[DFT (r2SCAN)] InGaZnO4 (amorphous), O atom (bonded to 2 In and 2 Zn; 3.44 Å from the defect) at an O vacancy (charge 0; the missing O was bonded to 2 Ga and 1 Zn; nearest metals Ga at 2.3 Å, Zn at 2.7 Å, Ga at 3.1 Å, Ga at 3.2 Å and Zn at 3.5 Å) (remark: such values missed their lab check; a learned potential made the glass; includes a lasting rearrangement of the glass): C_Q(¹⁷O) = 2.34 MHz, quadrupole asymmetry parameter η = 0.47